HfN8Si5 in I-4 by vdW-DF3-opt2 → cell volume per atom 10.6 Å^3/atom